DFT results

When CdMn₃Se₄ in P3m1, No. 156 (under biaxial strain of +0.8% in the (0001) plane) is calculated with GGA-PBE, the lattice constant a is 4.288 Å, the c-axis length is 13.61 Å, the calculated density is 4.546 g/cm^3, the mean nearest-neighbor separation is 2.579 Å, the minimum distance from Se to its nearest neighbors is 2.549 Å and the longest Se–neighbour distance in the first coordination sphere is 2.686 Å.

When an ultrathin sheet of W₃S₄Se₂ is calculated with GGA-PBEsol (remark: doubtful), the E_vac − E_CBM is 3.56 eV.

When Sn₂HfTiO₆ in I4mm, No. 107 is calculated with GGA-PBEsol, the lowest zone-center optical phonon frequency (negative if imaginary) is -72.60 cm-1.

We ran GGA-PBEsol on InAlN₂ in P3m1, No. 156 (under 20 GPa pressure) (remark: without LO-TO splitting) and found that its highest optical phonon frequency at Γ is 815 cm-1.

When CrMo₃O₁₂ in Pm, No. 6 (keeping the WMo₃O₁₂ lattice) is calculated with GGA-PBE (remark: doubtful), the theoretical E_g is 0.79 eV.

When Zr₂CSi in Pmmn, No. 59 is calculated with GGA-PBE, the calculated density is 5.678 g/cm^3, the mean nearest-neighbor separation is 2.379 Å, the lattice constant a is 3.309 Å, the lattice parameter b is 5.161 Å, the c-axis length is 7.622 Å and the mean distance between the zirconium site and the 2 closest atoms is 2.303 Å.

When BaPbHf₂O₆ in Pmm2, No. 25 is calculated with SevenNet-l3i5 (machine-learned potential), the incompressibility is 143 GPa.

We ran r²SCAN on Co₃NiSi₄ in P2₁, No. 4 (remark: doubtful: the average over energy may be far from the value at the Fermi level itself, and can even change the other way) and found that its average DOS within approximately ±0.4 eV of the Fermi level is 0.355 states/eV per atom.